We ran DFT (LDA) on the monoclinic Ga₃PAs₂ (100) surface [C2, no. 5] (5.9 Å slab) and found that its E_vac − E_CBM is 5.1 eV. We ran DFT (r2SCAN) on the (001) surface of CaV2O6 [C2/c] (11.1 Å film) and found that its E_vac − E_CBM is 4.1 eV. When the monoclinic ordered Mg₀.₅Zn₀.₅Se₀.₇₅Te₀.₂₅ (010) surface [Cm, no. 8] (4.2 Å slab) is calculated with DFT (LDA), the E_vac − E_CBM is 3.4 eV. When the (100) surface of LaZnPO [P4/nmm] (10.0 Å film) is calculated with N12-SX, the E_vac − E_CBM is 2.4 eV. When a (010)-oriented surface of orthorhombic zinc monoselenide (ZnSe) [Pmmn, no. 59] (12.3 Å slab) is calculated with hybrid DFT (HSE06), the E_vac − E_CBM is 3.6 eV. In experiments on ZnSe (cubic, F-43m), the electron affinity is 4.09 eV. When the orthorhombic CuKS (001) surface [Pnma, no. 62] (6.2 Å slab) is calculated with DFT (r2SCAN), the E_vac − E_CBM is 1.1 eV. We ran HSE12 on a freestanding sheet of monoclinic ordered In₀.₅Ga₀.₅Se [C2/m, no. 12] (2 monolayers) and found that its E_vac − E_CBM is 3.9 eV. When a freestanding sheet of rhombohedral cadmium dichloride (CdCl₂) [R3̄m, no. 166] (3 monolayers) is calculated with rev-vdW-DF2, the E_vac − E_CBM is 4.6 eV. When the orthorhombic Ga₂InP₂Sb (010) surface [Imm2, no. 44] (10.3 Å slab) is calculated with DFT (r2SCAN), the E_vac − E_CBM is 4.2 eV. We ran TPSS on a freestanding sheet of orthorhombic ScSCl [Pmmn, no. 59] (3 monolayers) and found that its E_vac − E_CBM is 4.6 eV. We ran r2SCAN+rVV10 on the monoclinic ordered Ga₂Se₁.₅Te₁.₅ (010) surface [Cm, no. 8] (8.1 Å slab) and found that its E_vac − E_CBM is 3.9 eV. We ran optB88-vdW on the (010) surface of Mg3HfTi2N6 [C2/m] (4.6 Å film) and found that its E_vac − E_CBM is 4.0 eV. We ran DFT-PBEsol on the rhombohedral SnScO₂ (112̄0) surface [R3̄m, no. 166] (6.4 Å slab) and found that its E_vac − E_CBM is 3.6 eV. We ran DFT (r2SCAN) on the rhombohedral CuScOS (112̄0) surface [R3̄m, no. 166] (9.0 Å slab) and found that its E_vac − E_CBM is 3.8 eV. When the triclinic RaI₄ (100) surface [P1̄, no. 2] (11.6 Å slab) is calculated with DFT-PBEsol, the E_vac − E_CBM is 4.1 eV. We ran DFT (r2SCAN) on a freestanding sheet of ordered SnS₁.₅Se₀.₅ and found that its E_vac − E_CBM is 5.2 eV.